Simulation summary

| Crystal | Case | Theory | Remark | Result |
|---|---|---|---|---|
| gaseous SiBr(NMe2)3 | name: bromotris(dimethylamino)silane | PBE0-D3(BJ)//ωB97X-D3(BJ) | not checked against measurements; the ion is at best metastable | anion vertical detachment energy 1.78 eV |
| gaseous Rh(OH) | name: hydroxorhodium | PBE0-D3(BJ)//ωB97X-D3(BJ) | not checked against measurements; a ground state's spin is unsure; not a one-electron transition, so may not be a spectrum's first strong band | anion vertical detachment energy 1.07 eV |
| gaseous Ni(N2) | name: (dinitrogen)nickel | PBE0-D3(BJ)//ωB97X-D3(BJ) | not checked against measurements; an electronic state is unsure | anion vertical detachment energy (the anion is in loosely held pieces) 1.03 eV |
| gaseous GeH3I | name: iodogermane | PBE0-D3(BJ)//ωB97X-D3(BJ) | not checked against measurements; probably a little low, as the bonds to iodine come out too short | anion vertical detachment energy 2.10 eV |
| gaseous SiH3(Me-amd) | name: (N,N'-dimethylacetamidinato)silane | ωB97M-V//ωB97X-D3(BJ) | not checked against measurements; the ion is at best metastable | anion vertical detachment energy 0.72 eV |
| gaseous Cu(acac)(CNMe) | name: (acetylacetonato)(methyl isocyanide)copper | ωB97M-V//ωB97X-D3(BJ) | not checked against measurements; the ion is at best metastable | anion vertical detachment energy 0.81 eV |
| gaseous FeBr(CO)3 | name: bromotricarbonyliron | PBE0-D3(BJ)//ωB97X-D3(BJ) | not checked against measurements | anion vertical detachment energy 3.27 eV |
| gaseous NiMe2 | name: dimethylnickel | B2GP-PLYP-D3(BJ)//ωB97X-D3(BJ) | not checked against measurements; spin-contaminated | anion vertical detachment energy 1.74 eV |
| gaseous WCp(CO)(NO) | name: carbonyl(cyclopentadienyl)(nitrosyl)tungsten | B2GP-PLYP-D3(BJ)//ωB97X-D3(BJ) | not checked against measurements; spin-contaminated | anion vertical detachment energy 2.24 eV |
| gaseous ClO3F | name: fluorotrioxochlorine | ωB97M-V//ωB97X-D3(BJ) | not checked against measurements; spin-contaminated | anion vertical detachment energy 4.82 eV |
| gaseous MoOCl(NEt2) | name: chloro(diethylamido)oxomolybdenum | r2SCAN-D4//ωB97X-D3(BJ) | not checked against measurements | anion vertical detachment energy 1.21 eV |
| gaseous ZnEtF | name: ethylfluorozinc | ωB97M-V//ωB97X-D3(BJ) | not checked against measurements; the ion is at best metastable | anion vertical detachment energy 0.90 eV |